Ag₂BeS₄Sn [I4̄2m], (110) slab; r2SCAN+rVV10; surface energy σ 0.60 J/m2
Bi₂MgO₆Ti [P2₁/c]; r²SCAN; crystallographic density Dx 8.08 g/cm³; energy relative to the most stable decomposition products 33 meV atom⁻¹; cohesive energy per atom 5.03 eV/atom
L12 Pd₃V; r²SCAN; calculated band gap 0.00 eV
As₂SSc₃ [C2/m]; r2SCAN+rVV10; net magnetization 0.00 μB/atom
Cu₂GaTe₃ [Cc]; HSE (remark: without scattering by electrons; metallic, and in good metals electrons carry most of the heat; the lattice part leaves out scattering by electrons, so may be too high); a-axis lattice thermal conductivity at room temperature (BTE, HSE06) 9.10 W/(m K); lattice thermal conductivity along the b axis at room temperature from the Boltzmann transport equation with HSE06 8.53 W/(m K); HSE06 κph(300 K) along the crystallographic c axis from the Peierls–Boltzmann equation 9.01 W/(m K); HSE06-BTE average κ_lat at room temperature with no isotope scattering 8.93 W/(m K); highest principal lattice thermal conductivity at room temperature from the Peierls–Boltzmann equation with the HSE06 hybrid functional 9.34 W/(m K)
As₄Cd₂GeSi [I4̄], (103) slab; r2SCAN+rVV10 (remark: may be polar); surface energy σ 0.83 J/m2
Cd2Si2SbAs3 [C2]; r2SCAN's bands fitted to HSE06's (with spin-orbit coupling); electronic band gap used (HSE06 hybrid functional, spin-orbit effects included) 1.05 eV
Ba5Ag6 [Cmmm]; r²SCAN; net magnetization 0.00 μB/atom
Ba₂Cu₂Se₅Th [C2/m], (311̄) slab; r2SCAN+rVV10; surface energy σ 0.56 J/m2
DyNi4Si [Cmmm], (221) surface, no spin; r²SCAN; surface energy σ 2.08 J/m2
Ca2Rh12Sb7 [P-6]; r²SCAN; calculated band gap 0.00 eV
La2NiO4 [P42/ncm]; r2SCAN+U; formation enthalpy -3.04 eV/atom